First-principles data

[vdW-DF-C09] IrSi2 (space group Fm-3m), (111) surface, 6.6 Å film: E_vac − EF = 5.09 eV
[r²SCAN] tantalum molybdenum selenide TaMoSe4, point defect Nb_Ta in a sheet, doped with 25% niobium: E_vac − EF = 5.61 eV
[GGA-PBE] Ta2VC3 (space group Immm), (001) surface, 14.0 Å film: E_vac − EF = 4.01 eV
[r²SCAN] MoN (space group P63/mmc), (10-10) surface, 5.0 Å film: E_vac − EF = 4.47 eV; vs experiment: MoN (phase not stated): work function 5.33 eV (capacitor top electrode material)